Calculated properties

r2SCAN predicts that K2Si3O7 (Cmc21) has an E_f of -2.78 eV/atom.
r2SCAN gives MgMn₃Au₂Te₁₂ (#4) an elastic shear modulus of 19 GPa and a Young's modulus E of 49 GPa.
r2SCAN predicts that the Cu₇Sb₂Te₂(001) surface (#99) (slab: large) has a fluorine adsorption energy calculated with the r²SCAN functional of 0.15 eV.
HSE06 gives Cs₂Ca₂BiSb (#51) a calculated smallest valence-to-conduction band separation at the same k-point of 2.11 eV and a calculated SOC-corrected band gap of 1.63 eV.
PBEsol predicts that WMo₂C₂O₂ (#166) has a theoretical density of 9.08 g cm⁻³, a decomposition energy (negative if stable) of 19 meV per atom and a DOS(E_F) of 0.16 per eV per atom.
r2SCAN predicts that Be₂Ge₂AsP₃ (#7) has an average volume per atom of 18.0 Å³/atom.
LDA gives Pd3Pt3BeSb2 (P-62m) a K_0 of 192 GPa.
r2SCAN predicts that the Gd₃GaO(111) surface (#221) has a surface energy per unit area of 1.09 J m⁻².
RPBE predicts that the K₂MgAu₉(101̄0) surface (#187) has an adsorption energy of intact O₂ (RPBE) of -1.34 eV.
PBEsol predicts that B8 BaO has a calculated smallest valence-to-conduction band separation at the same k-point of 2.44 eV. As measured, BaO (NaCl type, Fm-3m) has a smallest direct gap of 3.98 eV (single crystal, 2 K, direct gap at X point).
r2SCAN predicts that the Pb₃CdRu₄O₁₄(101̄1) surface (#166) has a surface energy per unit area of 0.95 J m⁻².
the study of adsorption in HSE06 (starting from r2SCAN's structures) predicts that the BiCuW₂O₈(010) surface (#13) (slab: large) has an energy of adsorption of CO from the Heyd–Scuseria–Ernzerhof (HSE06) functional of -0.45 eV.
PBEsol predicts that HfPd₂Ag₂ (#63) has a net magnetic moment μ of 0.00 μB/atom.
RPBE predicts that the TiPd₁₂(110) surface (#204) (remark: on the first side of (110), C next to Pd, O to Pd and Ti) has a DFT-RPBE CO₂ dissociation barrier starting from the gas-phase molecule of 0.82 eV, a transition-state energy E_TS for dissociative adsorption of CO₂ with the RPBE functional of 0.82 eV and a RPBE energy of CO₂ fragments coadsorbed on neighboring sites of -0.11 eV.
r2SCAN predicts that Hf₂Zr₄Pb₂SnC₄ (#160) has a net magnetic moment μ of 0.00 μB/atom.
r2SCAN+rVV10 gives PaOBr3 (C2/m) a net magnetic moment μ of 0.00 μB/atom.